Relaxed structures from a DFT study of Ga on As's site at the Ga core of the Lomer edge dislocation in GaAs (F-43m)

They can include metastable forms and reference structures, such as a clean host or a free molecule. Learned potentials proposed many of the starting structures, and made any amorphous part.

The defect in the dipole's cell (As279Ga281), relaxed in r2SCAN:
560
Lattice="19.9079 -20.1493 -2.0116 19.9108 20.1493 1.9971 0 0 16.0337" pbc="T T T"
Ga 19.944 -18.008 -0.009
As 22.045 -16.58 -0.01
As 18.069 -16.512 -0.007
Ga 20.441 -12.256 -0.009
Ga 24.439 -12.31 -0.013
Ga 16.542 -12.136 -0.006
Ga 12.629 -11.974 -0.005
As 26.517 -10.904 -0.011
As 18.533 -10.755 -0.007
As 22.461 -10.828 -0.011
As 10.614 -10.668 -0.005
As 14.634 -10.669 -0.006
Ga 8.618 -6.668 -0.004
Ga 12.589 -6.647 -0.006
Ga 16.498 -6.559 -0.007
Ga 20.371 -6.48 -0.009
Ga 24.381 -6.478 -0.01
Ga 28.468 -6.388 -0.011
Ga 32.578 -6.384 -0.012
As 10.591 -5.335 -0.006
As 6.719 -5.214 -0.004
As 14.504 -5.211 -0.006
As 18.359 -5.037 -0.008
As 22.322 -5.032 -0.009
As 26.358 -4.981 -0.01
As 34.686 -4.978 -0.012
As 30.522 -4.86 -0.011
Ga 9.564 -1.352 -0.02
Ga 11.987 -1.22 -0.009
Ga 5.544 -0.846 0.002
Ga 15.711 -0.81 -0.007
Ga 1.509 -0.749 0
Ga 19.707 -0.742 -0.008
Ga 23.735 -0.7 -0.009
Ga 37.305 -0.7 -0.014
Ga 27.821 -0.622 -0.01
Ga 33.224 -0.622 -0.012
As 19.544 -19.406 1.998
Ga 22.259 -15.153 1.991
Ga 18.289 -15.095 1.996
As 24.358 -13.766 1.988
As 20.33 -13.679 1.995
As 16.474 -13.514 1.998
Ga 18.53 -9.361 1.996
Ga 22.458 -9.378 1.993
Ga 26.503 -9.41 1.991
Ga 10.612 -9.324 1.998
Ga 14.621 -9.32 1.996
As 8.602 -8.01 1.998
As 12.615 -7.999 1.993
As 16.578 -7.929 1.997
As 20.475 -7.905 1.995
As 24.467 -7.94 1.994
As 28.511 -7.886 1.993
Ga 10.586 -3.975 1.978
Ga 14.399 -3.855 2.002
Ga 6.803 -3.838 1.989
Ga 18.167 -3.625 1.997
Ga 22.136 -3.601 1.996
Ga 26.223 -3.525 1.994
Ga 34.821 -3.523 1.993
Ga 30.523 -3.366 1.993
As 12.446 -2.501 2.018
As 8.731 -2.421 2.002
As 5.054 -2.225 2.004
As 16.119 -2.205 1.999
As 20.056 -2.149 1.997
As 24.062 -2.12 1.996
As 36.976 -2.119 1.991
As 28.223 -2.025 1.994
As 32.819 -2.024 1.992
Ga 8.305 1.786 1.998
Ga 13.059 1.945 2.018
Ga 4.052 2.072 1.99
Ga 17.193 2.105 2
Ga 21.2 2.147 1.996
Ga 25.133 2.206 1.996
Ga 35.919 2.207 1.99
Ga 28.793 2.683 1.994
Ga 32.259 2.683 1.992
As 10.672 3.113 2.024
As 6.281 3.377 1.99
As 15.015 3.476 2.003
As 19.11 3.588 1.998
As 23.074 3.639 1.996
As 26.771 3.935 1.994
As 34.28 3.936 1.992
As 30.525 4.28 1.993
Ga 8.607 7.692 1.996
Ga 12.643 7.717 2.001
Ga 16.714 7.866 1.999
Ga 20.705 7.903 1.997
Ga 24.597 8.011 1.995
Ga 28.51 8.175 1.993
As 10.618 9.231 2
As 14.635 9.266 2
As 18.69 9.337 1.999
As 22.611 9.4 1.995
As 26.503 9.475 1.994
Ga 24.63 13.595 1.994
Ga 16.759 13.679 1.999
Ga 20.762 13.67 1.997
As 18.812 15.12 1.998
As 22.766 15.11 1.997
Ga 19.944 -18.005 4.001
As 22.039 -16.57 4
As 18.068 -16.509 4.002
Ga 20.439 -12.255 3.999
Ga 24.436 -12.302 3.993
Ga 16.541 -12.135 4.001
Ga 12.629 -11.972 4.002
As 26.514 -10.899 3.997
As 18.532 -10.754 4.001
As 22.457 -10.825 3.997
As 10.614 -10.666 4.002
As 14.633 -10.668 3.999
Ga 8.623 -6.662 3.998
Ga 12.582 -6.644 3.986
Ga 16.5 -6.561 4.002
Ga 20.372 -6.482 4
Ga 24.381 -6.479 3.999
Ga 28.468 -6.388 3.998
Ga 32.578 -6.385 3.997
As 10.591 -5.325 3.984
As 6.723 -5.206 3.996
As 14.505 -5.216 4.003
As 18.36 -5.038 4.001
As 22.323 -5.033 4
As 26.357 -4.982 3.998
As 34.686 -4.979 3.997
As 30.522 -4.86 3.997
Ga 9.395 -1.198 4.043
Ga 11.831 -1.21 4.016
Ga 5.535 -0.834 4.007
Ga 15.686 -0.814 4.006
Ga 1.529 -0.747 4.007
Ga 19.699 -0.742 4.002
Ga 23.732 -0.7 4
Ga 37.315 -0.699 3.995
Ga 27.82 -0.622 3.998
Ga 33.228 -0.621 3.997
As 13.495 0.54 4.006
As 3.664 0.688 4.008
As 17.564 0.698 4.002
As 21.592 0.745 4.001
As 25.625 0.817 4
As 35.423 0.819 3.995
As 29.282 1.345 3.998
As 31.768 1.346 3.997
Ga 10.649 4.639 4.01
Ga 6.413 4.863 3.985
Ga 14.844 4.917 4.007
Ga 18.892 5.011 4.002
Ga 22.855 5.055 4.001
Ga 26.681 5.308 3.998
Ga 34.371 5.309 3.996
Ga 30.526 5.58 3.997
As 8.589 6.189 4.002
As 12.67 6.224 4.012
As 16.805 6.416 4.005
As 20.82 6.48 4.002
As 24.668 6.634 3.999
As 28.517 6.841 3.998
As 32.535 6.841 3.996
Ga 10.617 10.736 4.004
Ga 14.643 10.755 4.004
Ga 18.685 10.781 4.003
Ga 22.609 10.794 4
Ga 26.511 10.822 3.997
As 16.675 12.22 4.004
As 20.664 12.248 4.002
As 24.561 12.223 3.997
As 12.627 12.268 4.004
Ga 22.948 16.507 4.016
Ga 18.996 16.551 4.003
As 21.068 17.995 4.003
As 7.728 0.544 4.053
As 19.546 -19.405 6.006
Ga 18.285 -15.092 6.006
Ga 22.253 -15.149 6.006
As 20.326 -13.675 6.005
As 24.343 -13.745 6.005
As 16.471 -13.51 6.007
Ga 18.531 -9.361 6.005
Ga 22.46 -9.381 6.005
Ga 26.502 -9.41 6.004
Ga 10.613 -9.32 6.004
Ga 14.618 -9.317 5.999
As 8.605 -8.004 6.003
As 12.614 -7.994 5.993
As 16.578 -7.93 6.006
As 20.476 -7.907 6.005
As 24.467 -7.94 6.004
As 28.51 -7.885 6.003
Ga 10.614 -4.023 6.011
Ga 6.834 -3.857 6.01
Ga 14.389 -3.853 6.007
Ga 18.166 -3.625 6.006
Ga 22.135 -3.601 6.004
Ga 26.223 -3.526 6.003
Ga 34.825 -3.523 6.001
Ga 30.524 -3.366 6.002
As 8.788 -2.516 6.014
As 12.438 -2.507 6.007
As 5.105 -2.218 6.015
As 16.117 -2.21 6.007
As 20.055 -2.149 6.005
As 24.062 -2.12 6.004
As 36.984 -2.119 6
As 28.223 -2.026 6.003
As 32.823 -2.025 6.001
Ga 8.18 1.908 6.037
Ga 13.05 1.919 6.011
Ga 4.048 2.09 6.011
Ga 17.185 2.102 6.006
Ga 21.196 2.147 6.005
Ga 25.131 2.207 6.004
Ga 35.919 2.208 5.999
Ga 28.792 2.683 6.002
Ga 32.258 2.684 6.001
As 10.624 3.107 6.012
As 6.237 3.459 6.016
As 14.999 3.47 6.008
As 19.103 3.586 6.006
As 23.072 3.639 6.005
As 26.771 3.935 6.003
As 34.28 3.937 6.001
As 30.525 4.281 6.002
Ga 8.602 7.7 6.005
Ga 12.644 7.724 6.012
Ga 16.714 7.868 6.009
Ga 20.705 7.903 6.005
Ga 24.598 8.012 6.003
Ga 28.511 8.176 6.001
As 10.617 9.234 6.009
As 14.636 9.27 6.011
As 18.69 9.337 6.008
As 22.612 9.4 6.003
As 26.504 9.476 6.001
Ga 24.638 13.597 5.999
Ga 16.759 13.68 6.008
Ga 20.759 13.665 6.011
As 18.813 15.12 6.007
As 22.764 15.099 6.015
Ga 19.944 -18.005 8.011
As 22.04 -16.57 8.011
As 18.068 -16.509 8.01
Ga 20.439 -12.255 8.011
Ga 24.437 -12.304 8.018
Ga 16.536 -12.13 8.011
Ga 12.628 -11.969 8.011
As 26.514 -10.899 8.011
As 18.532 -10.754 8.011
As 22.458 -10.826 8.013
As 10.614 -10.66 8.011
As 14.629 -10.659 8.01
Ga 8.629 -6.669 8.012
Ga 12.6 -6.669 8.01
Ga 16.5 -6.56 8.01
Ga 20.373 -6.482 8.009
Ga 24.381 -6.479 8.009
Ga 28.468 -6.388 8.007
Ga 32.579 -6.384 8.006
As 10.616 -5.363 8.01
As 6.723 -5.221 8.012
As 14.505 -5.218 8.01
As 18.361 -5.039 8.009
As 22.323 -5.033 8.009
As 26.358 -4.982 8.007
As 34.688 -4.978 8.005
As 30.523 -4.86 8.006
Ga 9.394 -1.228 8.009
Ga 11.83 -1.226 8.01
Ga 5.54 -0.826 8.017
Ga 15.683 -0.817 8.01
Ga 1.531 -0.745 8.017
Ga 19.697 -0.743 8.009
Ga 23.731 -0.7 8.008
Ga 37.317 -0.699 8.004
Ga 27.82 -0.622 8.007
Ga 33.229 -0.621 8.005
As 7.738 0.524 8.017
As 13.487 0.533 8.011
As 3.667 0.691 8.018
As 17.561 0.697 8.009
As 21.591 0.745 8.009
As 25.625 0.817 8.008
As 35.424 0.819 8.003
As 29.282 1.344 8.006
As 31.769 1.346 8.005
Ga 10.626 4.631 8.014
Ga 6.399 4.907 8.017
Ga 14.836 4.913 8.011
Ga 18.889 5.011 8.01
Ga 22.854 5.056 8.009
Ga 26.682 5.31 8.007
Ga 34.37 5.311 8.004
Ga 30.526 5.582 8.005
As 8.584 6.203 8.015
As 12.658 6.216 8.013
As 16.799 6.413 8.011
As 20.818 6.479 8.009
As 24.668 6.635 8.007
As 28.517 6.843 8.006
As 32.534 6.844 8.005
Ga 10.615 10.737 8.014
Ga 14.645 10.759 8.013
Ga 18.685 10.78 8.013
Ga 22.613 10.795 8.006
Ga 26.515 10.824 8.004
As 16.678 12.222 8.012
As 20.665 12.245 8.013
As 24.565 12.225 8.003
As 12.627 12.268 8.013
Ga 22.969 16.52 8.012
Ga 19.004 16.552 8.011
As 21.083 17.999 8.01
As 19.545 -19.406 10.015
Ga 22.259 -15.154 10.02
Ga 18.287 -15.092 10.015
As 24.36 -13.769 10.023
As 20.33 -13.679 10.015
As 16.473 -13.511 10.014
Ga 18.531 -9.361 10.015
Ga 22.458 -9.379 10.016
Ga 26.503 -9.41 10.016
Ga 10.613 -9.321 10.019
Ga 14.618 -9.318 10.021
As 8.605 -8.005 10.021
As 12.615 -7.995 10.026
As 16.578 -7.93 10.014
As 20.475 -7.906 10.015
As 24.468 -7.94 10.013
As 28.511 -7.886 10.012
Ga 10.615 -4.025 10.009
Ga 6.834 -3.858 10.015
Ga 14.39 -3.854 10.013
Ga 18.166 -3.625 10.013
Ga 22.135 -3.601 10.012
Ga 26.223 -3.525 10.011
Ga 34.825 -3.523 10.009
Ga 30.524 -3.366 10.01
As 8.789 -2.519 10.002
As 12.439 -2.508 10.014
As 5.106 -2.218 10.019
As 16.118 -2.21 10.013
As 20.055 -2.149 10.013
As 24.062 -2.12 10.012
As 36.984 -2.119 10.008
As 28.223 -2.026 10.011
As 32.823 -2.025 10.009
Ga 8.181 1.906 9.999
Ga 13.051 1.919 10.011
Ga 4.048 2.09 10.024
Ga 17.185 2.102 10.012
Ga 21.196 2.147 10.012
Ga 25.132 2.207 10.012
Ga 35.919 2.208 10.008
Ga 28.793 2.683 10.01
Ga 32.259 2.684 10.009
As 10.624 3.107 10.016
As 6.237 3.458 10.018
As 14.999 3.47 10.014
As 19.104 3.586 10.013
As 23.072 3.639 10.013
As 26.771 3.936 10.01
As 34.28 3.937 10.009
As 30.525 4.281 10.009
Ga 8.602 7.699 10.026
Ga 12.644 7.723 10.014
Ga 16.714 7.866 10.013
Ga 20.707 7.904 10.013
Ga 24.6 8.014 10.011
Ga 28.512 8.179 10.01
As 10.617 9.233 10.019
As 14.636 9.269 10.014
As 18.69 9.334 10.014
As 22.614 9.402 10.011
As 26.506 9.48 10.01
Ga 24.639 13.588 10.011
Ga 16.762 13.68 10.017
Ga 20.766 13.671 10.014
As 18.818 15.121 10.015
As 22.777 15.108 10.014
Ga 19.944 -18.007 12.021
As 22.046 -16.581 12.021
As 18.069 -16.511 12.017
Ga 20.441 -12.255 12.019
Ga 24.439 -12.31 12.023
Ga 16.542 -12.135 12.021
Ga 12.629 -11.973 12.021
As 26.517 -10.904 12.018
As 18.533 -10.754 12.019
As 22.461 -10.828 12.019
As 10.614 -10.666 12.022
As 14.634 -10.668 12.022
Ga 8.623 -6.664 12.027
Ga 12.585 -6.647 12.033
Ga 16.5 -6.562 12.018
Ga 20.372 -6.48 12.018
Ga 24.381 -6.478 12.017
Ga 28.468 -6.388 12.016
Ga 32.579 -6.385 12.014
As 10.593 -5.33 12.034
As 6.722 -5.209 12.027
As 14.506 -5.218 12.016
As 18.359 -5.038 12.018
As 22.323 -5.033 12.017
As 26.358 -4.981 12.015
As 34.686 -4.979 12.013
As 30.522 -4.86 12.014
Ga 9.395 -1.202 11.972
Ga 11.832 -1.212 12.004
Ga 5.536 -0.835 12.028
Ga 15.686 -0.814 12.014
Ga 1.53 -0.747 12.027
Ga 19.699 -0.742 12.017
Ga 23.732 -0.7 12.016
Ga 37.316 -0.699 12.012
Ga 27.82 -0.622 12.015
Ga 33.228 -0.621 12.013
As 7.729 0.541 11.983
As 13.494 0.54 12.016
As 3.665 0.688 12.027
As 17.565 0.698 12.016
As 21.592 0.745 12.016
As 25.626 0.817 12.016
As 35.423 0.819 12.011
As 29.282 1.345 12.014
As 31.768 1.346 12.013
Ga 10.65 4.639 12.018
Ga 14.844 4.917 12.015
Ga 18.893 5.012 12.017
Ga 22.856 5.056 12.016
Ga 26.683 5.31 12.014
Ga 34.371 5.311 12.012
Ga 30.527 5.582 12.013
As 8.589 6.188 12.029
As 12.67 6.224 12.014
As 16.806 6.415 12.017
As 20.821 6.481 12.017
As 24.669 6.636 12.015
As 28.518 6.843 12.014
As 32.535 6.845 12.012
Ga 10.617 10.736 12.024
Ga 14.643 10.754 12.02
Ga 18.684 10.778 12.017
Ga 22.612 10.794 12.017
Ga 26.514 10.824 12.017
As 16.676 12.219 12.02
As 20.664 12.244 12.015
As 24.564 12.223 12.018
As 12.628 12.267 12.022
Ga 22.969 16.519 12.017
Ga 19.005 16.552 12.019
As 21.083 17.999 12.018
Ga 6.416 4.856 12.053
As 19.528 -19.408 14.023
Ga 22.259 -15.155 14.022
Ga 18.289 -15.095 14.023
As 24.363 -13.774 14.021
As 20.331 -13.68 14.022
As 16.475 -13.515 14.024
Ga 18.531 -9.361 14.023
Ga 22.459 -9.379 14.021
Ga 26.503 -9.411 14.02
Ga 10.612 -9.324 14.026
Ga 14.621 -9.32 14.026
As 8.602 -8.01 14.027
As 12.615 -7.999 14.029
As 16.578 -7.929 14.024
As 20.475 -7.906 14.022
As 24.468 -7.94 14.02
As 28.512 -7.886 14.019
Ga 10.591 -3.982 14.039
Ga 14.401 -3.857 14.017
Ga 6.801 -3.843 14.034
Ga 18.167 -3.624 14.022
Ga 22.136 -3.6 14.02
Ga 26.223 -3.525 14.019
Ga 34.821 -3.523 14.017
Ga 30.523 -3.365 14.018
As 12.448 -2.504 14.001
As 8.734 -2.436 14.006
As 5.056 -2.225 14.03
As 16.12 -2.204 14.021
As 20.056 -2.148 14.021
As 24.063 -2.12 14.02
As 36.977 -2.12 14.015
As 28.223 -2.025 14.019
As 32.82 -2.025 14.017
Ga 8.321 1.772 14.041
Ga 13.062 1.945 14.004
Ga 4.054 2.071 14.046
Ga 17.194 2.105 14.019
Ga 21.2 2.147 14.02
Ga 25.133 2.207 14.02
Ga 35.919 2.208 14.016
Ga 28.793 2.684 14.018
Ga 32.259 2.684 14.017
As 10.676 3.112 14.004
As 6.287 3.367 14.05
As 15.017 3.476 14.02
As 19.111 3.588 14.021
As 23.075 3.64 14.021
As 26.772 3.936 14.018
As 34.28 3.937 14.016
As 30.526 4.281 14.017
Ga 8.607 7.691 14.034
Ga 12.643 7.717 14.025
Ga 16.715 7.866 14.023
Ga 20.706 7.903 14.022
Ga 24.598 8.012 14.02
Ga 28.511 8.176 14.019
As 10.618 9.23 14.027
As 14.635 9.266 14.024
As 18.69 9.336 14.023
As 22.612 9.4 14.021
As 26.504 9.476 14.02
Ga 24.637 13.595 14.022
Ga 16.759 13.678 14.023
Ga 20.759 13.664 14.017
As 18.813 15.119 14.022
As 22.764 15.099 14.013
Ga 7.609 0.538 16.043
As 13.542 0.591 16.028
As 3.633 0.657 16.035
As 17.581 0.705 16.026
As 21.598 0.746 16.025
As 25.627 0.818 16.025
As 35.416 0.82 16.02
As 29.281 1.346 16.022
As 31.767 1.346 16.021
Ga 10.65 4.615 16.032
Ga 6.412 4.842 16.034
Ga 14.844 4.914 16.028
Ga 18.893 5.01 16.026
Ga 22.855 5.055 16.025
Ga 26.682 5.308 16.023
Ga 34.372 5.309 16.021
Ga 30.527 5.58 16.022
As 8.59 6.176 16.032
As 12.666 6.214 16.03
As 16.805 6.414 16.028
As 20.82 6.48 16.026
As 24.668 6.634 16.024
As 28.517 6.841 16.023
As 32.535 6.842 16.021
Ga 10.618 10.736 16.03
Ga 14.643 10.754 16.029
Ga 18.685 10.78 16.027
Ga 22.609 10.794 16.025
Ga 26.51 10.822 16.025
As 16.675 12.219 16.028
As 20.664 12.248 16.026
As 24.561 12.223 16.025
As 12.628 12.268 16.03
Ga 22.949 16.507 16.012
Ga 18.996 16.55 16.026
As 21.069 17.994 16.025
